* monoclinic Mn₂TlSbCl₈ in C2/m: HSE sizes of the largest moments within atomic spheres (Mn) 4.29 μB
* monoclinic FeLi₂P₂O₇ in C2/c: HSE sizes of the largest moments within atomic spheres (Fe) 3.44 μB
* monoclinic AuSrBaO₃ in C2/m: HSE sizes of the largest moments within atomic spheres (Au) 0.21 μB
* MnIn2CrO6 in P1: HSE sizes of the largest moments within atomic spheres (Mn) 3.37 μB, sizes of the largest moments within atomic spheres (Cr) 2.43 μB
* GaCrMoO6 in P42nm: HSE sizes of the largest moments within atomic spheres (Cr) 2.42 μB
* ZrVO4 in I41/a: HSE sizes of the largest moments within atomic spheres (V) 0.75 μB
* trigonal ZrFeSbO₆ in P312: HSE sizes of the largest moments within atomic spheres (Fe) 4.07 μB
* monoclinic Au₂LaO₄ in C2/c: HSE sizes of the largest moments within atomic spheres (Au) 0.49 μB, sizes of the largest moments within atomic spheres (O) 0.12 μB
* orthorhombic MnLi₂P₄O₁₂ in Pnma: HSE sizes of the largest moments within atomic spheres (Mn) 4.23 μB
* Ce5B2N6 in C2/m: HSE sizes of the largest moments within atomic spheres (Ce) 0.92 μB
* monoclinic V₃O₇ in P2₁: HSE sizes of the largest moments within atomic spheres (V) 0.73 μB
* orthorhombic HfInNiSe₃ in Cmcm: HSE sizes of the largest moments within atomic spheres (Ni) 0.90 μB
* SrNi2Sn2O7 in I4/mmm: HSE sizes of the largest moments within atomic spheres (Ni) 1.69 μB
* FrCoO2 in Cmcm: HSE sizes of the largest moments within atomic spheres (Co) 1.71 μB
* NiHfCl6 in P-31c: HSE sizes of the largest moments within atomic spheres (Ni) 1.69 μB
* Rb2CuPtO4 in Amm2: HSE sizes of the largest moments within atomic spheres (Pt) 0.46 μB
* monoclinic K₂CsP₂ in C2/m: HSE sizes of the largest moments within atomic spheres (P) 0.14 μB
* monoclinic MnMgKCl₆ in C2/c: HSE sizes of the largest moments within atomic spheres (Mn) 3.75 μB
* monoclinic VCaF₆ in C2/m: HSE sizes of the largest moments within atomic spheres (V) 0.78 μB
* rhombohedral SnFe₂CaO₆ in R3: HSE sizes of the largest moments within atomic spheres (Fe) 3.99 μB
* orthorhombic Ti₂Cr₃La₃Ba₂O₁₅ in Cmmm: HSE sizes of the largest moments within atomic spheres (Cr) 2.37 μB
* orthorhombic GaNiBO₄ in Cmcm: HSE sizes of the largest moments within atomic spheres (Ni) 1.73 μB
* monoclinic Mn₃NaBr₈ in C2/m: HSE sizes of the largest moments within atomic spheres (Mn) 4.52 μB
* triclinic Bi₉Si₆O₂₆ in P1: HSE sizes of the largest moments within atomic spheres (O) 0.54 μB